[DFT (PBEsol)] CoWN2 in P63mc, no. 186 (remark: not the ground state): elastic constant C13 = 106.3 GPa, elastic constant C33 = 601.2 GPa, elastic constant C44 = 66.50 GPa, largest spin moment on one atom = 1.913 μB, Poisson's ratio (Hill average) = 0.291, longitudinal speed of sound in a polycrystal = 6.178 km/s
[DFT (PBEsol)] PtCuAgZn in P4mm, no. 99: elastic constant C13 = 150.7 GPa, elastic constant C33 = 169.0 GPa, elastic constant C44 = 88.20 GPa, Drude plasma energy (mean over directions) = 6.949 eV, Drude plasma energy (in the basal plane) = 6.743 eV, Drude plasma energy (along c) = 7.342 eV
[DFT (PBEsol)] RbRhTe2 in P-3m1, no. 164: elastic constant C13 = 26.51 GPa, elastic constant C33 = 65.46 GPa, elastic constant C44 = 22.08 GPa, Poisson's ratio (Hill average) = 0.271, longitudinal speed of sound in a polycrystal = 3.532 km/s, transverse speed of sound in a polycrystal = 1.979 km/s
[DFT (PBEsol)] Cd4SSe2Te in I-42m, no. 121: elastic constant C13 = 45.20 GPa, elastic constant C33 = 62.71 GPa, elastic constant C44 = 22.76 GPa, Poisson's ratio (Hill average) = 0.362, longitudinal speed of sound in a polycrystal = 3.590 km/s, transverse speed of sound in a polycrystal = 1.670 km/s
[DFT (PBEsol)] Sc3TiAu4 in P4/mmm, no. 123: elastic constant C13 = 110.7 GPa, elastic constant C33 = 156.2 GPa, elastic constant C44 = 55.99 GPa, largest spin moment on one atom = 0.657 μB, Poisson's ratio (Hill average) = 0.357, longitudinal speed of sound in a polycrystal = 4.015 km/s
[DFT (PBEsol)] TlLaTe2 in R3m, no. 160: elastic constant C13 = 24.85 GPa, elastic constant C33 = 48.71 GPa, elastic constant C44 = 17.44 GPa, Poisson's ratio (Hill average) = 0.309, longitudinal speed of sound in a polycrystal = 2.714 km/s, transverse speed of sound in a polycrystal = 1.426 km/s
[DFT (PBEsol)] HfTiAgCu in P4mm: elastic constant C13 = 112.2 GPa, elastic constant C33 = 189.7 GPa, elastic constant C44 = 85.82 GPa, Drude plasma energy (mean over directions) = 4.334 eV, Drude plasma energy (in the basal plane) = 4.547 eV, Drude plasma energy (along c) = 3.871 eV
[DFT (PBEsol)] Zn5S4Se in R3m, no. 160: elastic constant C13 = 44.72 GPa, elastic constant C33 = 138.3 GPa, elastic constant C44 = 28.88 GPa, Poisson's ratio (Hill average) = 0.308, longitudinal speed of sound in a polycrystal = 5.181 km/s, transverse speed of sound in a polycrystal = 2.730 km/s
[DFT (PBEsol)] ScHfNbO6 in P-31c, no. 163: elastic constant C13 = 112.3 GPa, elastic constant C33 = 197.0 GPa, elastic constant C44 = 90.09 GPa, Poisson's ratio (Hill average) = 0.288, longitudinal speed of sound in a polycrystal = 6.758 km/s, transverse speed of sound in a polycrystal = 3.687 km/s
[DFT (PBEsol)] NbCuRhAl in P4mm, no. 99: elastic constant C13 = 148.9 GPa, elastic constant C33 = 260.9 GPa, elastic constant C44 = 130.8 GPa, Drude plasma energy (mean over directions) = 4.954 eV, Drude plasma energy (in the basal plane) = 5.392 eV, Drude plasma energy (along c) = 3.932 eV
[DFT (PBEsol)] Li2TlPBr6 in R-3, no. 148: elastic constant C13 = 8.52 GPa, elastic constant C33 = 22.86 GPa, elastic constant C44 = 7.19 GPa, Poisson's ratio (Hill average) = 0.263, longitudinal speed of sound in a polycrystal = 2.610 km/s, transverse speed of sound in a polycrystal = 1.481 km/s
[DFT (PBEsol)] CsLaSSe in R3m, no. 160: elastic constant C13 = 23.55 GPa, elastic constant C33 = 63.34 GPa, elastic constant C44 = 20.52 GPa, Poisson's ratio (Hill average) = 0.270, longitudinal speed of sound in a polycrystal = 3.673 km/s, transverse speed of sound in a polycrystal = 2.061 km/s
[DFT (PBEsol)] In2Al2PSb3 in P-4m2, no. 115: elastic constant C13 = 40.80 GPa, elastic constant C33 = 78.31 GPa, elastic constant C44 = 34.65 GPa, Poisson's ratio (Hill average) = 0.282, Vickers hardness (empirical estimate) = 4.100 GPa, longitudinal speed of sound in a polycrystal = 4.320 km/s
[HSE12s] Sc2CoAg in P4/mmm: elastic constant C13 = 55.90 GPa, elastic constant C33 = 120.9 GPa, elastic constant C44 = 55.59 GPa, largest spin moment on one atom = 1.899 μB, Poisson's ratio (Hill average) = 0.259, longitudinal speed of sound in a polycrystal = 5.048 km/s
[DFT (PBEsol)] ScHfZnGa in P4mm, no. 99: elastic constant C13 = 94.45 GPa, elastic constant C33 = 121.4 GPa, elastic constant C44 = 84.92 GPa, Drude plasma energy (mean over directions) = 2.181 eV, Drude plasma energy (along c) = 1.975 eV, resistivity times mean free path, ρλ (mean over directions) = 42.17 10⁻¹⁶ Ω m²
[DFT (PBEsol)] CuAlSnS4 in I-4, no. 82: elastic constant C13 = 34.74 GPa, elastic constant C33 = 64.86 GPa, elastic constant C44 = 35.14 GPa, Poisson's ratio (Hill average) = 0.260, longitudinal speed of sound in a polycrystal = 4.489 km/s, transverse speed of sound in a polycrystal = 2.557 km/s